DFT results

1. hexagonal ruthenium metal (space group P63/mmc, no. 194), hop of a single Mg impurity into an adjacent Ru vacancy, 2.7 Å hop along (1, 1, 0) in fractional coordinates: RPBE (remark: not checked against measurements) activation barrier for the jump 0.72 eV
2. cubic gold (space group Fm-3m, no. 225), hop of a single Nb impurity into an adjacent Au vacancy, 2.92 Å hop along (0, 0.5, 0.5) in fractional coordinates: DFT-r2SCAN (remark: not checked against measurements; sensitive to the k-points; not relaxed in its magnetic state; may depend on the cell's size) activation barrier for the jump 1.06 eV
3. cubic tungsten (space group Im-3m, no. 229), hop of a single Pd impurity into an adjacent W vacancy, 2.74 Å hop along (0.5, 0.5, 0.5) in fractional coordinates: DFT-r2SCAN (remark: not checked against measurements) activation barrier for the jump 0.95 eV